| Crystal | Case | Method | Remark | Transition level above valence band of orthorhombic HfO2 (0/-1) [eV] | Transition level above valence band of orthorhombic HfO2 (-1/-2) [eV] |
|---|---|---|---|---|---|
| an O vacancy near the interface of orthorhombic HfO2(100) on amorphous SiO2 | 5.7 Å into the orthorhombic HfO2 from interface 2, at a site bonded to 3 Hf | HISS | one site in one model; a metastable level in HSE06; the same calculation in HSE06 missed its lab check | 6.14 | 6.08 |